With rev-vdW-DF2, we obtain for Pt3O4 [Pm-3n, #223] (remark: open d shells are described poorly without a U) a d_min(O-O) of 2.811 angstrom, a closest O-Pt contact of 1.988 angstrom and a d_min(Pt-Pt) of 2.811 angstrom. Calculations on the (312) twin boundary in rutile SnO2 with r2SCAN (remark: a lower structure may exist; may depend on the cell's size) yield a smallest O-O interatomic spacing of 2.46 angstrom, a minimum interatomic distance between O and Sn of 1.93 angstrom and a smallest Sn-Sn interatomic spacing of 3.13 angstrom. With r2SCAN, we obtain for the (212) twin boundary in rutile TiO2 (remark: may depend on the cell's size) a smallest O-O interatomic spacing of 2.36 angstrom, a minimum interatomic distance between O and Ti of 1.76 angstrom and a smallest Ti-Ti interatomic spacing of 2.89 angstrom. Calculations on RuO4 [P-43n, #218] with rev-vdW-DF2 yield a d_min(O-O) of 2.769 angstrom and a closest O-Ru contact of 1.697 angstrom. Calculations on the (100) twin boundary in the monoclinic phase of ZrO2 with r2SCAN yield a smallest O-O interatomic spacing of 2.54 angstrom, a minimum interatomic distance between O and Zr of 2.05 angstrom and a smallest Zr-Zr interatomic spacing of 3.33 angstrom. Calculations on α-quartz SiO2 [P3221, #154] with rev-vdW-DF2 yield a d_min(O-O) of 2.637 angstrom, a closest O-Si contact of 1.623 angstrom and a d_min(Si-Si) of 3.066 angstrom. With rev-vdW-DF2, we obtain for α-V2O5 [Pmmn] (remark: has imaginary modes) a d_min(O-O) of 2.383 angstrom, a closest O-V contact of 1.587 angstrom and a d_min(V-V) of 3.118 angstrom.